DFT results

## Ga3ScO6 (space group R3, #146)
GFN1-xTB (tight binding) results
lowest zone-center optical phonon frequency (negative if imaginary): 111.1 1/cm

## YNiBi (space group F-43m, #216), lattice fixed to that of YPtBi
CHGNet 0.3.0+D3(BJ) (machine-learned potential) results
lowest zone-center optical phonon frequency (negative if imaginary): 70.95 1/cm